{"formula": "Ba3Se2Te", "sg": "Immm", "xc": "r²SCAN+rVV10", "B/G ratio": 1.73, "v_l [km s⁻¹]": 3.63, "S-wave velocity V_S [km s⁻¹]": 2.07, "average sound velocity [km s⁻¹]": 2.30, "Debye temperature [K]": 203, "minimum lattice thermal conductivity κ_min [W/mK]": 0.38}